- TiGeO4 (Cmmm), +0.8% (001) biaxial strain: PBE lowest optical phonon frequency at Γ (imaginary shown as negative) 42.41 cm^-1
- Mg2CdZnSe4 (R-3m): RPBE lowest optical phonon frequency at Γ (imaginary shown as negative) 46.01 cm^-1
- MgZnSi2O6 (R3): MACE-MPA-0 (machine-learned potential) lowest optical phonon frequency at Γ (imaginary shown as negative) 135.9 cm^-1
- hcp titanium: r2SCAN lowest optical phonon frequency at Γ (imaginary shown as negative) 147.6 cm^-1